First-principles data

Crystal; Space group; System; Functional; Remark; Surface energy [J/m2]; expt.
α-cristobalite SiO2; #92; (100)-oriented surface, 5.0-Å-thick slab; SCAN; doubtful: it includes the strain energy of another functional's geometry; 0.82; SiO2 (amorphous): mean surface energy 0.259 J/m² (296 K, surface enthalpy, dried precipitated silica gel, heat of solution calorimetry)
cooperite (PtS); -; (101)-oriented surface, 6.0-Å-thick slab; PET-OMat-S (machine-learned potential); -; 0.61; -
rock-salt HfC; Fm-3m; (001) surface, 13.8 Å film; GGA-PBEsol; -; 1.97; HfC (phase not stated): mean surface energy 2.13 J/m² (1723 K, multiphase equilibrium)
CoPdSi2; #4; (001)-oriented surface, 9.2-Å-thick slab; r²SCAN; doubtful: it includes the strain energy of another functional's geometry; 1.27; -
ilmenite-type ZnSnO3; -; (0001)-oriented surface, 14.3-Å-thick slab; WC; doubtful: it includes the strain energy of another functional's geometry; 0.62; -
W2MoSi6; #21; (001)-oriented surface, 13.2-Å-thick slab; GGA-PBE; doubtful: it includes the strain energy of another functional's geometry; 2.00; -
Pt2GeSi; Pmma; (100) surface, 9.8 Å film; r²SCAN; doubtful: it includes the strain energy of another functional's geometry; 0.59; -
ZrTiN2; P4/mmm; (110) surface, 8.9 Å film; GGA-PBE; -; 1.25; -
W2MoN3; #8; (010)-oriented surface, 8.6-Å-thick slab; GGA-PBEsol; doubtful: it includes the strain energy of another functional's geometry; 2.17; -
BaFe2S4; #87; (100)-oriented surface, 10.9-Å-thick slab; r²SCAN; doubtful: it includes the strain energy of another functional's geometry; 0.26; -
SbTiO3; #160; (11-20)-oriented surface, 5.6-Å-thick slab; MACE-MPA-0 (machine-learned potential); -; -0.06; -
BaAg2TiSe4; I222; (001) surface, 8.4 Å film; CHGNet 0.3.0+D3(BJ) (machine-learned potential); -; 0.36; -
rhombohedral V2O3; -; (0001)-oriented surface, 7.1-Å-thick slab; GGA-PBEsol; -; 1.87; -
IrNiCuAl3; #99; (110)-oriented surface, 4.2-Å-thick slab; r²SCAN; doubtful: it includes the strain energy of another functional's geometry; 1.75; -
TaWGeSi3; #38; (010)-oriented surface, 4.6-Å-thick slab; GGA-PBEsol; -; 2.15; -
ScY2AlO6; #187; (11-20)-oriented surface, 7.1-Å-thick slab; r2SCAN+D3(BJ); -; 1.36; -
SbVTe4; #31; (100)-oriented surface, 3.6-Å-thick slab; GGA-PBEsol; -; 0.27; -
zinc-blende CdTe; #216; (110)-oriented surface, 11.5-Å-thick slab; PBE+D3; doubtful: it includes the strain energy of another functional's geometry; 0.36; -
CoNiGeSi; #11; (010)-oriented surface, 4.9-Å-thick slab; GGA-PBE; -; 1.69; -
Mg4PdZn; #12; (100)-oriented surface, 15.1-Å-thick slab; GGA-PBEsol; doubtful: it includes the strain energy of another functional's geometry; 0.94; -
CoCuSi2; Pmn21; (010) surface, 5.2 Å film; PET-OMat-S (machine-learned potential); -; 1.66; -
ZrOs; Pm-3m; (110) surface, 7.0 Å film; GGA-PBE; -; 2.40; -
Mn2AlSb; #4; (100)-oriented surface, 14.8-Å-thick slab; r²SCAN; doubtful: it includes the strain energy of another functional's geometry; 0.49; -
Ta2NbRu3; #123; (110)-oriented surface, 6.5-Å-thick slab; PW91; doubtful: it includes the strain energy of another functional's geometry; 2.39; -